With PBE0, we obtain for BaCaTi2O6 (space group P4/mmm) (P4/mmm order with 67% unlike pairs) (remark: doubtful: it includes the strain energy of another functional's geometry) an energy per atom referenced to the Fm-3m atomic arrangement of -8.181 meV/atom.

With GGA-PBE, we obtain for Cs2LiLaCl6 (space group P4/mmm) (P4/mmm order with 67% unlike pairs) an energy per atom referenced to the Fm-3m atomic arrangement of 47.35 meV/atom.

Calculations on Cs2LiSbCl6 (space group P4/mmm) (P4/mmm order with 33% unlike pairs) with PET-OMat-S+D3(BJ) (machine-learned potential) yield an energy per atom referenced to the Fm-3m atomic arrangement of 69.81 meV/atom.

Calculations on Cs2NaYCl6 (space group P4/mmm) (P4/mmm order with 33% unlike pairs) with GGA-PBEsol yield an energy per atom referenced to the Fm-3m atomic arrangement of 68.83 meV/atom.

With SevenNet-0 (machine-learned potential), we obtain for Pd2LiBi (space group P4/mmm) (P4/mmm order with 33% unlike pairs) an energy per atom referenced to the Fm-3m atomic arrangement of 56.97 meV/atom.

With TPSS, we obtain for LiAg2Al (space group Pm-3m) (remark: doubtful: it includes the strain energy of another functional's geometry) an energy per atom referenced to the Fm-3m atomic arrangement of 56.55 meV/atom.

Calculations on Cs2PbSnBr6 (space group P4/mmm) (P4/mmm order with 33% unlike pairs) with HSEsol (remark: doubtful: it includes the strain energy of another functional's geometry) yield an energy per atom referenced to the Fm-3m atomic arrangement of 0.493 meV/atom.

Calculations on Cs2NaSbCl6 (space group P4/mmm) (P4/mmm order with 33% unlike pairs) with PET-MAD-S 1.6 (machine-learned potential) yield an energy per atom referenced to the Fm-3m atomic arrangement of 56.83 meV/atom.